Calculated properties

| formula | method | remark | log10 γ at 300 °C, γ = reaction probability per gas-surface collision |
|---|---|---|---|
| SiH3Cl* → SiH2Cl* + H* on Si/Ti-terminated Ti5Si3(0001) | harmonic transition-state theory on optB88-vdW//rev-vdW-DF2 | the same calculation in rev-vdW-DF2 missed its lab check on barriers; the saddle has no imaginary mode on a rigid slab; the program warned about an electronic state; the barrier may be too low, as DFT didn't follow the whole path; it probably has a faster way to split | 0.0 |